Computed values

Crystal & System & Method & Remark & ΔF$_{el}$ relative to AbA BcB stacking (n$_{h}$ = 3×10¹³ cm⁻²) [meV per unit cell] & ΔF$_{el}$ relative to AbA BcB stacking (n$_{h}$ = 1×10¹³ cm⁻²) [meV per unit cell] & ΔF$_{el}$ relative to AbA BcB stacking (n$_{h}$ = 0.3×10¹³ cm⁻²) [meV per unit cell] & Electronic free energy relative to AbA BcB stacking with no carriers [meV per unit cell] & Electronic free energy vs. AbA BcB stacking at 0.3×10¹³ e⁻/cm² [meV per unit cell] & Electronic free energy vs. AbA BcB stacking at 1×10¹³ e⁻/cm² [meV per unit cell] \\
\hline
bilayer of MoSSe (S-Mo-Se from the bottom) on MoSSe (Se-Mo-S from the bottom) midway between AbA BcB and AbA CaC stacking & anions in capital letters, lowest plane first, gate-doped equally from both sides, carrier distribution at 300 K, atoms not allowed to move & r²SCAN+rVV10 & not checked against measurements & 17.02 & 16.31 & 15.99 & 15.85 & 15.87 & 15.89 \\
bilayer of WSSe (Se-W-S from the bottom) on WSSe (S-W-Se from the bottom) midway between AbA BcB and AbA CaC stacking & anions in capital letters, lowest plane first, gate-doped equally from both sides, carrier distribution at 300 K, atoms not allowed to move & rev-vdW-DF2 with spin-orbit coupling & not checked against measurements & 14.49 & 14.52 & 14.51 & 14.51 & 14.50 & 14.47 \\